{"compound": "In₅AlAs₆", "space_group": "C2, monoclinic", "system": "aluminum-site tin (Sn_{Al}), 1 out of 4", "method": "r2SCAN", "lattice constant a [Å]": 6.063, "lattice constant b [Å]": 18.20, "lattice constant c [Å]": 6.066, "mean distance from the doped site to its 4 nearest neighbours [Å]": 2.655, "change in volume per atom [%]": 1.717}
{"compound": "Pd₂SnP", "space_group": "Pnma, orthorhombic", "system": "(100)-oriented surface, slab thickness = 13.8 Å", "method": "r²SCAN+SOC", "remark": "doubtful: it includes the strain energy of another functional's geometry", "surface energy [J/m²]": 1.0}
{"compound": "tin selenide", "space_group": "P2₁/m, monoclinic", "method": "M06-SX", "calculated band gap [eV]": 0.8, "measured": "SnSe (orthorhombic, Pnma): band gap 0.9 eV"}
{"compound": "LaYRuPd", "space_group": "F4̄3m, cubic", "system": "(110)-oriented surface, slab thickness = 7.4 Å", "method": "r²SCAN+SOC", "surface energy [J/m²]": 1.1}
{"compound": "ordered Hf₀.₂Zr₀.₈Se₁.₄Te₀.₆", "space_group": "P3m1, trigonal", "system": "zirconium-site bismuth (Bi_{Zr}) (site 1 of 4), 8.33% Bi doping", "method": "r²SCAN+D3(BJ)-ATM", "remark": "doubtful: the average over energy may be far from the value at the Fermi level itself, and can even change the other way", "density of states within about 0.4 eV of the Fermi level [states/eV per atom]": 0.177}
{"compound": "ordered Hf₀.₂₅Zr₀.₇₅SSe", "space_group": "P1, triclinic", "system": "neutral selenium self-interstitial (Seᵢ), 24 atoms per supercell", "method": "r²SCAN+D3(BJ)", "calculated widest gap near the Fermi level [eV]": 0.584, "calculated gap between filled and empty levels [eV]": 0.584}
{"compound": "MgYPt2", "space_group": "P4/mmm", "method": "r2SCAN", "remark": "doubtful: it relaxed to a cell whose proportions differ from the given one's by over 8%; without LO-TO splitting", "highest zone-center phonon frequency [cm⁻¹]": 298}
{"compound": "In3AlNP3", "space_group": "Cm", "system": "neutral Al-on-In antisite (site 2 of 6), 48-atom cell", "method": "HSE06", "calculated gap between filled and empty levels [eV]": 0.000}
{"compound": "Fe₄Co₃PtNi₂", "space_group": "Amm2, orthorhombic", "system": "(010)-oriented surface, slab thickness = 5.4 Å", "method": "HISS", "largest spin moment on one atom [μB]": 3.421}
{"compound": "ordered Si₀.₅Ge₀.₅", "space_group": "P6̄m2, hexagonal", "system": "(0001)-oriented surface, hydrogen-terminated film, 6.4 Å thick", "method": "LDA", "ionization potential [eV]": 4.7}
{"compound": "YMn₂Ge₂", "space_group": "I4/mmm, tetragonal", "system": "(100)-oriented surface, slab thickness = 3.9 Å", "method": "PBEsol+DMFT", "calculated band gap [eV]": 0.0}
{"compound": "Y₅Ge₃", "space_group": "Fmmm, orthorhombic", "system": "germanium-site zinc (Zn_{Ge}) (9-fold site), 1 out of 12", "method": "PET-OMat-S (machine-learned potential)", "substitution energy [eV]": 1.4}
{"compound": "Zr₂CoPt₃Si₄", "space_group": "P4̄m2, tetragonal", "system": "neutral zirconium vacancy (V_{Zr}), 40 atoms per supercell", "method": "PBEsol", "remark": "doubtful", "net spin moment of the cell [μB]": 0.000}
{"compound": "BaPb₇Si₄O₁₆", "space_group": "Pm, monoclinic", "method": "MACE-MPA-0 (machine-learned potential)", "highest zone-centre vibration of the computed cell [cm⁻¹]": 879.5}
{"compound": "MgCuP", "space_group": "P63/mmc", "system": "Ga substituting for Mg, 25% Ga", "method": "HSE03", "density of states within about 0.4 eV of the Fermi level [states/eV per atom]": 0.143}
{"compound": "Ti₂Nb₃Ru₅", "system": "(100) surface slab, thickness ≈ 13 Å, indexed as {211} in the underlying cubic cell, Al substituted for the outermost Ru", "method": "HISS", "density of states within about 0.2 eV of the Fermi level [states/eV per atom]": 0.378}
{"compound": "L12 NbIr₃", "system": "iridium-site molybdenum (Mo_{Ir}), 1 out of 24", "method": "rev-vdW-DF2", "remark": "doubtful: it includes the strain energy of another functional's geometry", "substitution energy [eV]": 0.9}
{"compound": "V2CuAl", "space_group": "P4/mmm", "system": "neutral Al-on-Cu antisite, 32-atom cell", "method": "r2SCAN", "density of states within about 0.4 eV of the Fermi level [states/eV per atom]": 0.707}
{"compound": "YAu₈Al₂", "space_group": "C2/m, monoclinic", "method": "r²SCAN+D3(BJ)-ATM", "volume [Å³ per atom]": 18}
{"compound": "Ni₆In₂N", "space_group": "P4/mmm, tetragonal", "system": "neutral nitrogen self-interstitial (Nᵢ), 36 atoms per supercell", "method": "PBEsol", "density of states within about 0.4 eV of the Fermi level [states/eV per atom]": 0.738}
{"compound": "Y₂Cu₂Ga", "space_group": "C2/c, monoclinic", "system": "(010)-oriented surface, slab thickness = 10.8 Å", "method": "r²SCAN+SOC", "density of states within about 0.2 eV of the Fermi level [states/eV per atom]": 0.722}
{"compound": "Bi₄Se₃SCl₄", "space_group": "Pm, monoclinic", "method": "HSE06@PBE", "calculated band gap [eV]": 2.4}
{"compound": "body-centered cubic vanadium", "system": "(111)-oriented surface, slab thickness = 16.2 Å", "method": "WC", "density of states within about 0.2 eV of the Fermi level [states/eV per atom]": 1.675}
{"compound": "TiMo₈", "space_group": "C2/m, monoclinic", "system": "(100)-oriented surface, slab thickness = 12.0 Å", "method": "r2SCAN", "work function [eV]": 3.9}
{"compound": "ordered Sc₀.₂Al₀.₈N", "space_group": "Cm, monoclinic", "system": "neutral aluminum vacancy (V_{Al}) (site 1 of 4), supercell size: 50 atoms, reference: pure elements", "method": "r2SCAN", "formation energy [eV]": 9.2}
{"compound": "HfZr₄Ag", "space_group": "P4/mmm, tetragonal", "system": "neutral interstitial carbon (Cᵢ), 24 atoms per supercell", "method": "r²SCAN+rVV10+SOC", "density of states within about 0.4 eV of the Fermi level [states/eV per atom]": 0.918}
{"compound": "ScNbPt₂Sn₂", "space_group": "Pmn2₁, orthorhombic", "system": "(100)-oriented surface, slab thickness = 6.6 Å", "method": "r2SCAN", "work function [eV]": 4.2}
{"compound": "MgCuSb", "space_group": "Pnma", "system": "Bi substituting for Sb, 1 in 16", "method": "r2SCAN", "density of states within about 0.4 eV of the Fermi level [states/eV per atom]": 0.115}
{"compound": "TiMo₃C₂N₂", "space_group": "P6̄m2, hexagonal", "system": "neutral molybdenum vacancy (V_{Mo}) (next to 3 C and 3 N), 32 atoms per supercell", "method": "rMS-RPBEl", "density of states within about 0.4 eV of the Fermi level [states/eV per atom]": 0.400}
{"compound": "AgCuF₆", "space_group": "R3̄, rhombohedral", "system": "(112̄0)-oriented surface, slab thickness = 7.9 Å", "method": "HISS", "ionization potential [eV]": 11.1}
{"compound": "Ba₆Pt₂Au", "space_group": "P3̄1m, trigonal", "method": "BEEF-vdW", "density of states within about 0.2 eV of the Fermi level [states/eV per atom]": 0.659}
{"compound": "CoNi2Se4", "space_group": "C2/m", "system": "(010) surface, 7.2 Å film", "method": "HSE06", "density of states within about 0.2 eV of the Fermi level [states/eV per atom]": 0.271}